DFT results

## NbHfSi$_{2}$O$_{8}$ in I$\bar{4}$m2, tetragonal, germanium substituting for silicon (site 1 of 2), 1 of 6 replaced
PBE results
remark: doubtful: the average over energy may be far from the value at the Fermi level itself, and can even change the other way
density of states N(E) averaged over approximately E$_{F}$ ± 0.4 eV: 0.235 states/eV per atom

## Pd4S in P-421c
vdW-DF2 results
density of states N(E) averaged over approximately E$_{F}$ ± 0.4 eV: 0.562 states/eV per atom

## Co3Ir in Pmm2
RPBE results
density of states N(E) averaged over approximately E$_{F}$ ± 0.4 eV: 1.136 states/eV per atom
spin polarization near E$_{F}$: -20.11 %
highest spin magnetic moment among all atomic sites: 1.833 Bohr magnetons

## B8 aluminium arsenide
revPBE+D3(BJ) results
remark: doubtful
density of states N(E) averaged over approximately E$_{F}$ ± 0.4 eV: 0.213 states/eV per atom

## Pd$_{5}$Co$_{2}$Fe in Pm, monoclinic
LAK results
density of states N(E) averaged over approximately E$_{F}$ ± 0.4 eV: 0.654 states/eV per atom
spin polarization near E$_{F}$: -64.47 %
highest spin magnetic moment among all atomic sites: 3.331 Bohr magnetons

## HfZrN2 in P4/mmm, Ta substituting for Hf, 1 in 8
PBE results
density of states N(E) averaged over approximately E$_{F}$ ± 0.4 eV: 0.307 states/eV per atom

## Cu$_{2}$AuAsS$_{4}$ in P$\bar{4}$2m, tetragonal
PBE results
density of states N(E) averaged over approximately E$_{F}$ ± 0.4 eV: 0.498 states/eV per atom

## TaSiC$_{2}$ in P3m1, trigonal, nitrogen substituting for carbon (site 5 of 6), 1 of 18 replaced
PBEsol results
density of states N(E) averaged over approximately E$_{F}$ ± 0.4 eV: 0.328 states/eV per atom

## VSnSe2S2, sheet
PBEsol results
remark: doubtful: the average over energy may be far from the value at the Fermi level itself, and can even change the other way
density of states N(E) averaged over approximately E$_{F}$ ± 0.4 eV: 0.449 states/eV per atom

## zirconium(IV) telluride (ZrTe$_{2}$) in P$\bar{3}$m1, trigonal, ε$_{biaxial}$ = +1%, strain plane (0001)
SCAN results
density of states N(E) averaged over approximately E$_{F}$ ± 0.4 eV: 0.285 states/eV per atom

## ordered Hf$_{0.75}$Zr$_{0.25}$NbN$_{2}$ in P$\bar{6}$m2, hexagonal, neutral nitrogen-site vacancy (next to 3 Hf and 3 Nb), calculated in a cell of 32 atoms
WC results
density of states N(E) averaged over approximately E$_{F}$ ± 0.4 eV: 0.381 states/eV per atom

## CoNi3Si4 in Pm
r2SCAN results
density of states N(E) averaged over approximately E$_{F}$ ± 0.4 eV: 0.264 states/eV per atom

## ordered Hf$_{0.25}$Ti$_{0.75}$Si$_{2}$ in C2, monoclinic
r2SCAN results
density of states N(E) averaged over approximately E$_{F}$ ± 0.4 eV: 0.254 states/eV per atom

## Pt$_{3}$Zr$_{2}$S$_{3}$Se$_{7}$ in P3m1, trigonal, neutral zirconium-site vacancy (next to 6 Se), calculated in a cell of 45 atoms
r2SCAN+D3(BJ) results
density of states N(E) averaged over approximately E$_{F}$ ± 0.4 eV: 0.263 states/eV per atom

## VTaTe$_{5}$Se$_{3}$ in P1, triclinic
PBEsol results
density of states N(E) averaged over approximately E$_{F}$ ± 0.4 eV: 0.353 states/eV per atom
spin polarization near E$_{F}$: -1.69 %
highest spin magnetic moment among all atomic sites: 0.556 Bohr magnetons

## NbW2CN2 in P-6m2, Cl substituting for N, 1 in 8
PBEsol results
density of states N(E) averaged over approximately E$_{F}$ ± 0.4 eV: 0.346 states/eV per atom